Computed values

DyIr3Be2 (P6/mmm) | r2SCAN | density 14.63 g/cm³ | energy above competing phases 29 meV/atom | states at Fermi level 0.55 per eV per atom
NaBi<sub>3</sub> (Pmmm, #47) | r2SCAN | density 8.49 g/cm³ | energy above competing phases 55 meV/atom | cohesive energy 2.12 eV/atom | states at Fermi level 0.39 per eV per atom
K<sub>2</sub>CaBi<sub>2</sub> (P4/mbm, #127) | r2SCAN+rVV10 | density 4.61 g/cm³ | energy above competing phases 119 meV/atom | cohesive energy 2.43 eV/atom
CdIn2HfN4 (I-42m) | r2SCAN | density 7.70 g/cm³ | energy above competing phases 113 meV/atom | cohesive energy 4.41 eV/atom
Ni<sub>5</sub>O<sub>7</sub> (C2/m, #12) | r2SCAN+U | density 5.62 g/cm³ | energy above competing phases 47 meV/atom
Zr<sub>2</sub>S<sub>3</sub> (R-3, #148) | r2SCAN+rVV10 | density 4.45 g/cm³ | energy above competing phases 51 meV/atom | cohesive energy 6.08 eV/atom | states at Fermi level 0.38 per eV per atom [experiment: Zr2S3 (phase not stated): density = 4.29 g/cm³]
V6GaSi (Pm-3) | PBEsol | density 6.51 g/cm³ | energy above competing phases 5 meV/atom | states at Fermi level 1.95 per eV per atom
TaReP<sub>2</sub> (P-6m2, #187) | r2SCAN | density 12.04 g/cm³ | energy above competing phases 157 meV/atom | cohesive energy 6.12 eV/atom | states at Fermi level 0.49 per eV per atom
Ti<sub>3</sub>N<sub>2</sub>Se (P6<sub>3</sub>/mmc, #194) | r2SCAN | density 5.89 g/cm³ | energy above competing phases 139 meV/atom | cohesive energy 5.96 eV/atom | states at Fermi level 0.59 per eV per atom
WMo7O24 (R3) | r2SCAN+U | density 4.79 g/cm³ | energy above competing phases 15 meV/atom
Ba<sub>3</sub>SrHgMn<sub>2</sub>O<sub>9</sub> (P321, #150) | r2SCAN+U | density 6.70 g/cm³
Ba2CuBi (Fm-3m) | r2SCAN+rVV10 | density 6.43 g/cm³ | cohesive energy 3.38 eV/atom
Tb<sub>3</sub>PSe<sub>2</sub> (Immm, #71) | r2SCAN | density 7.77 g/cm³ | energy above competing phases 3 meV/atom | states at Fermi level 0.35 per eV per atom
V<sub>2</sub>O<sub>5</sub> (C2/m, #12), spin-restricted | r2SCAN+rVV10 | density 3.50 g/cm³ | cohesive energy 5.94 eV/atom [experiment: V2O5 (Pmmn): cohesive energy = 5.68 eV per atom (atomization enthalpy at 298 K, from measured heats, thermochemical cycle); V2O5 (rhombic, Pmmn): density = 3.357 g/cm³ (291 K)]
B<sub>6</sub>TeO<sub>12</sub> (R-3, #148) | r2SCAN | density 2.38 g/cm³ | energy above competing phases 58 meV/atom | cohesive energy 6.01 eV/atom
Nb<sub>6</sub>GaAs (Pm-3, #200) | r2SCAN+rVV10 | density 8.62 g/cm³ | energy above competing phases 61 meV/atom | cohesive energy 6.16 eV/atom | states at Fermi level 1.28 per eV per atom